DFT results

We ran r²SCAN+rVV10 on Pd(001) on ZrO<sub>2</sub>(111) (baddeleyite structure) and found that its interfacial distance is 1.64 Å. We ran r²SCAN+rVV10 on Fm-3m Pt(111) on Im-3m Fe(110) and found that its work of separation is 5.27 J m-2, its minimum interfacial distance is 2.37 Å and its contact potential difference V<sub>CPD</sub> is 0.781 eV.